DFT results

Q: What does rev-vdW-DF2 give for the reaction Ti(N(CH3)2)2(NH3)Cl2* → Ti(N(CH3)2)2Cl2* + NH3* on N/Ti-terminated TiN(100)?
A: The titanium-nitrogen distance in the activated complex (bond being broken) is 3.85 angstrom, the magnitude of the imaginary frequency at the transition state in the rigid-slab approximation is 118 cm^-1, the Q_ads^TS (Bader, net) is -0.70 e and the ZPE correction to the forward barrier is -0.05 eV.